Simulation summary

Calculations on Hf substituting for Sc in rock-salt ScN (Fm-3m) (1 in 16) with PBE yield a calculated HOMO-LUMO energy gap ΔE_HL of 0.000 eV.